Simulation summary

Formula, Symmetry, System, Theory, Remark, Result
RuCoGaGe, F4̄3m, -, LDA, doubtful: it includes the strain energy of another functional's geometry, ΔEf -0.26 eV atom⁻¹
Ta2MoSi2C5, P3m1, -, HSE, -, DOS near EF (about ±0.4 eV) 0.337 states/eV per atom
Ruddlesden-Popper Ba₂ZrO₄, I4/mmm, "(100) surface, slab thickness = 10.4 Å", r²SCAN, -, EA 0.77 eV
Bi2Te3-type In2Te3, R-3m, "Sc substituting for In, 1 in 14", rVV10, -, DOS near EF (about ±0.4 eV) 0.395 states/eV per atom
LiIrBi₂O₆, R3, "Sb atom occupying a Bi lattice site (SbBi) (site 2 of 2), 1/6 substitution", MACE-MPA-0 (machine-learned potential), -, energy of substitution -0.16 eV
orthorhombic NiGe, Pnma, "(001) surface, 8.6 Å film", r²SCAN, -, calculated electronic band gap 0.00 eV
Cr₂SbTe₆, P3̄1m, "(112̄0) surface, slab thickness = 10.5 Å", GGA-PBEsol, not the ground state, mean nearest-neighbour distance 2.628 angstrom; film thickness (nucleus to nucleus) 9.447 angstrom; minimum nearest-neighbour distance 2.530 angstrom
Pd₆BiO₈, Fm3̄m, "neutral O monovacancy (VO), 30 atoms per supercell", HSE, -, DOS near EF (about ±0.4 eV) 0.166 states/eV per atom
t-ZrO₂, -, "Ru atom occupying a Zr lattice site (RuZr), 1/16 substitution", GGA-PBEsol, -, cell spin magnetic moment 2 μB; largest single-site spin moment (m_max) 1.161 μB
PdPtNiTe₆, P312, -, SevenNet-0 (machine-learned potential), -, ΔEf -0.36 eV atom⁻¹
MgSc4RuGa2, R-3m, "neutral Sc vacancy (14-fold site), 32-atom cell", r²SCAN, -, mean radial displacement of the defect's first coordination shell (positive outward) -0.029 angstrom; maximum atomic displacement in the host lattice 0.283 angstrom
Li₈NbO₆, R3̄, "S atom occupying an O lattice site (SO), 4.17% S doping", r²SCAN, "doubtful: a missing or small moment may come from starting with too little spin, or none", DOS near EF (about ±0.4 eV) 0.351 states/eV per atom
GdScGe, I4/mmm, -, GGA-PBEsol, -, DOS near EF (about ±0.2 eV) 0.838 states/eV per atom; spin polarization near the Fermi level 14.05 %; largest single-site spin moment (m_max) 7.280 μB
Pb₂Sn₂S₃Se, R3̄m, "(101̄0) surface, slab thickness = 3.6 Å", SOGGA, -, valence band maximum below the vacuum level 4.31 eV
Co2AgAl, P3m1, "(11-20) surface, 5.4 Å film", HSE, -, DOS near EF (about ±0.2 eV) 0.270 states/eV per atom; spin polarization near the Fermi level 3.09 %; largest single-site spin moment (m_max) 2.114 μB
K2SCl6, C2/m, "(110) surface, 11.1 Å film", GGA-PBEsol, -, γ_surf 0.08 J m-2
ZrIrCuAl, F4̄3m, "neutral Ir monovacancy (VIr), supercell size: 32 atoms, reference: pure elements", BEEF-vdW, doubtful: it includes the strain energy of another functional's geometry, formation enthalpy 2.22 eV
Na5GaGe2, P21/m, "neutral Ge vacancy (7-fold site), 32-atom cell", r²SCAN, -, maximum atomic displacement in the host lattice 0.273 angstrom
Ga5Al3Se4S4, P3m1, "P substituting for S (site 1 of 4), 1 in 12", r2SCAN+rVV10, doubtful: it includes the strain energy of another functional's geometry, energy of substitution 2.10 eV
TiNb₂Cu, P4mm, -, r2SCAN+SOC, -, DOS near EF (about ±0.4 eV) 0.979 states/eV per atom
Sc3RhAl3Si2, P-62m, "Sn substituting for Al, 1 in 9", MACE-MPA-0 (machine-learned potential), -, energy of substitution 0.90 eV
LaRhSn₂, C2/m, "Sr atom occupying a La lattice site (SrLa) (14-fold site), 1/8 substitution", vdW-DF-cx, -, DOS near EF (about ±0.4 eV) 0.517 states/eV per atom
CaSb₃, C2/m, "neutral interstitial Sb (Sbᵢ), 32 atoms per supercell", PBEsol+D3(BJ), -, DOS near EF (about ±0.4 eV) 0.315 states/eV per atom
MgV₂P₂O₁₀, C2/m, "Fe atom occupying a vanadium lattice site (Fe_V), 1/6 substitution", r²SCAN, doubtful: two programs disagree under PBEsol, energy of substitution 4.40 eV
TiVCrMn, P4mm, "(110) surface, slab thickness = 8.2 Å", SevenNet-0 (machine-learned potential), -, γ_surf 2.47 J m-2
KInTe₂, I4/mcm, -, r²SCAN, -, ΔEf -0.89 eV atom⁻¹
Ca₂Ag₅Zn₂, P4/mmm, -, WC, -, DOS near EF (about ±0.4 eV) 0.384 states/eV per atom
ScPd₂Pb, Fm3̄m, -, LDA, -, DOS near EF (about ±0.2 eV) 0.503 states/eV per atom; average electron speed at the Fermi level 5.290 10⁵ m/s
La₂NiAl₄Ge₂, I4/mmm, -, GGA-PBEsol, -, lowest zone-center optical phonon frequency (negative if imaginary) 73.62 cm^-1
LuCuO₃, Pnma, -, MACE-MPA-0 (machine-learned potential), without LO-TO splitting, highest Γ-point phonon frequency 593 cm^-1
Sn₂PtSe₆, C2/m, -, mBEEF, doubtful: it includes the strain energy of another functional's geometry, ΔEf -0.35 eV atom⁻¹
WSTe, Pm, "nanosheet, 1L nanosheet", rVV10, -, valence band maximum below the vacuum level 5.08 eV